## 3C polytype of SiC (F-43m) with manganese substituting for 3.12% of the silicon at a dopant density of 1.5×10²¹ cm⁻³, periodic array of neutral dopants, at the undoped r2SCAN lattice, no spin-orbit coupling
LAK on r²SCAN geometries results
remark: not checked against measurements
mean energy of the minority-spin Mn d level in the conduction band (above the valence band edge): 3.30 eV
bottom of the minority-spin Mn d level in the conduction band (above the valence band edge): 2.67 eV
top of the minority-spin Mn d level in the conduction band (above the valence band edge): 4.35 eV
filling of the minority-spin Mn d level in the conduction band: 0.0 %
share on Mn of the minority-spin Mn d level in the conduction band: 68 %